Calculated properties

## orthorhombic ErRhGa(2 1 0) (space group Pnma)
r2SCAN results
H2O adsorption energy (r2SCAN): -0.96 eV
NH3 adsorption energy (r2SCAN): -1.10 eV
ΔEad(H2O) − ΔEad(NH3) from DFT with r²SCAN: 0.142 eV

## tetragonal Ta5GeSi2 (space group I4/mcm)
r2SCAN results
shear elastic modulus: 138 GPa
Young's modulus E: 344 GPa

## tetragonal Cu3FeS4 (space group I-42m)
r2SCAN results
volume: 17.6 Å3/atom

## tetragonal MnNi5P (space group P4/mmm)
r2SCAN results
bulk elastic modulus: 193 GPa

## monoclinic Ag5Sn2 (space group C2/m)
r2SCAN results
magnetic moment: 0.00 μ_B/atom

## cubic Li2InBi(1 1 1) (space group Fm-3m)
r2SCAN results
remark: on (111), O next to Li, H to Bi
H2O dissociation barrier relative to the adsorbed molecule at the r2SCAN level: 0.66 eV
r²SCAN co-adsorption energy of adjacent H2O fragments: -0.45 eV
r2SCAN transition-state energy for H2O dissociation: -0.063 eV

## orthorhombic Nd2InTe (space group Cmcm)
r2SCAN results
ΔE for the lowest-energy site swap of two unlike atoms: 0.78 eV

## orthorhombic PaMnSi2 (space group Cmcm)
r²SCAN+rVV10 results
computed VBM–CBM gap: 0.00 eV